Simulation summary

At the HSE06 on r2SCAN geometries level, an O atom (bonded to 2 In and 1 Ga; 3.85 Å from the defect) at interstitial H (charge +1; as a hydroxyl; nearest metals In at 2.5 Å, In at 2.6 Å, In at 2.8 Å, In at 2.9 Å and In at 2.9 Å) in amorphous indium gallium oxide with an atomic In:Ga ratio of 3:1 (remark: such values missed their lab check; a learned potential made the glass) shows a quadrupole coupling C_Q of ¹⁷O of 5.88 MHz.

According to LAK on r2SCAN geometries, an O atom (bonded to 1 In, 1 Ga and 2 Zn; 2.65 Å from the defect) at an O vacancy holding one H (charge -1; as H on metal; the missing O was bonded to 1 In, 1 Ga and 2 Zn; nearest metals In at 1.7 Å, In at 2.1 Å, Zn at 2.2 Å, Ga at 2.7 Å and Zn at 3.2 Å) in amorphous In-Ga-Zn oxide (In:Ga:Zn = 1:1:2) (remark: such values missed their lab check; a learned potential made the glass; metals trap two of the electrons, and in HSE06 such forms are almost never as stable as charge +1; includes a lasting rearrangement of the glass) has a quadrupole coupling C_Q of ¹⁷O of 3.04 MHz.

According to r2SCAN with semicore states, an O atom (bonded to 1 In and 2 Ga at 1.82 to 2.27 Å) in a-InGaZnO4 (low density, 4.75 g/cc) (pristine, quenched model 5) (remark: such values missed their lab check; a learned potential made the glass) has a quadrupole coupling C_Q of ¹⁷O of 4.64 MHz.

At the LAK on r2SCAN geometries level, an O atom (bonded to 2 In and 2 Zn; 3.85 Å from the defect) at an O vacancy (charge 0; the missing O was bonded to 2 In and 2 Ga; nearest metals Ga at 1.5 Å, Ga at 1.9 Å, In at 2.4 Å, In at 2.5 Å and Zn at 3.5 Å) in amorphous In-Ga-Zn-O (In:Ga:Zn = 4:2:3) (remark: such values missed their lab check; a learned potential made the glass; it may ionize in a larger cell) shows a quadrupole coupling C_Q of ¹⁷O of -1.95 MHz.

According to LAK on r2SCAN geometries, an O atom (bonded to 1 In and 3 Zn; 3.46 Å from the defect) at an O vacancy holding two H (charge 0; as two H on metals; the missing O was bonded to 2 In and 1 Ga; nearest metals Ga at 1.8 Å, In at 2.1 Å, Zn at 3.0 Å, In at 3.2 Å and Zn at 3.4 Å) in amorphous In-Ga-Zn-O (In:Ga:Zn = 5:1:6) (remark: such values missed their lab check; a learned potential made the glass; includes a lasting rearrangement of the glass) has a quadrupole coupling C_Q of ¹⁷O of 1.78 MHz.

According to LAK on r2SCAN geometries, an O atom (bonded to 1 In and 2 Ga; 3.27 Å from the defect) at interstitial H (charge +1; as a hydroxyl; nearest metals Ga at 2.5 Å, Ga at 2.5 Å, Ga at 2.7 Å, Ga at 3.3 Å and Ga at 3.5 Å) in amorphous indium gallium oxide with an atomic In:Ga ratio of 1:2 (remark: such values missed their lab check; a learned potential made the glass) has a quadrupole coupling C_Q of ¹⁷O of 4.70 MHz.

At the LAK on r2SCAN geometries level, an O atom (bonded to 3 In and 1 Ga; 3.66 Å from the defect) at an O vacancy holding two H (charge +2; as one H on metal and a hydroxyl; the missing O was bonded to 1 In, 1 Ga and 2 Zn; nearest metals Zn at 1.7 Å, Ga at 2.0 Å, Zn at 2.1 Å, In at 3.0 Å and Ga at 3.4 Å) in amorphous In-Ga-Zn-O (In:Ga:Zn = 3:1:2) (remark: such values missed their lab check; a learned potential made the glass; includes a lasting rearrangement of the glass) shows a quadrupole coupling C_Q of ¹⁷O of -2.47 MHz.

According to r²SCAN, an O atom (bonded to 2 In, 1 Ga and 1 Zn; 3.38 Å from the defect) at an O vacancy holding one H (charge -1; as H on metal; the missing O was bonded to 2 In and 2 Zn; nearest metals In at 2.2 Å, In at 2.2 Å, Zn at 2.5 Å, Zn at 2.9 Å and Zn at 3.0 Å) in amorphous In-Ga-Zn-O (In:Ga:Zn = 2:1:2) (remark: such values missed their lab check; a learned potential made the glass; it may ionize in a larger cell; metals trap two of the electrons, and in HSE06 such forms are almost never as stable as charge +1; includes a lasting rearrangement of the glass) has a quadrupole coupling C_Q of ¹⁷O of 1.40 MHz and a field-gradient asymmetry η of 0.88.

According to HSE06 on r2SCAN geometries, an O atom (bonded to 2 Ga and 1 Zn; 3.12 Å from the defect) at interstitial H (charge +1; as a hydroxyl; nearest metals Ga at 2.3 Å, Ga at 2.5 Å, Ga at 2.6 Å, In at 2.7 Å and In at 3.5 Å) in amorphous In-Ga-Zn-O (In:Ga:Zn = 2:2:1) (remark: such values missed their lab check; a learned potential made the glass; includes a lasting rearrangement of the glass; the sign means little, as η is near 1) has a quadrupole coupling C_Q of ¹⁷O of 4.54 MHz.

According to HSE06 on r2SCAN geometries, an O atom (bonded to 3 Ga; 2.78 Å from the defect) at an O vacancy holding one H (charge -1; as H on metal; the missing O was bonded to 3 Ga; nearest metals Ga at 1.5 Å, Ga at 1.7 Å, Ga at 1.9 Å, Ga at 3.3 Å and Ga at 3.5 Å) in amorphous gallium zinc oxide with an atomic Ga:Zn ratio of 5:1 (remark: such values missed their lab check; a learned potential made the glass; metals trap two of the electrons, and in HSE06 such forms are almost never as stable as charge +1) has a quadrupole coupling C_Q of ¹⁷O of 5.15 MHz.

At the r2SCAN with semicore states level, an O atom (bonded to 1 In, 1 Ga and 2 Zn at 1.95 to 2.13 Å) in amorphous In-Ga-Zn oxide (In:Ga:Zn = 3:1:1) (defect-free, quenched sample 2) (remark: such values missed their lab check; a learned potential made the glass) shows a quadrupole coupling C_Q of ¹⁷O of 3.19 MHz.

At the r2SCAN with semicore states level, an O atom (bonded to 2 In and 2 Zn at 1.95 to 2.23 Å) in amorphous indium zinc oxide with an atomic In:Zn ratio of 1:1 (pristine, quenched model 3) (remark: such values missed their lab check; a learned potential made the glass) shows a quadrupole coupling C_Q of ¹⁷O of -2.32 MHz.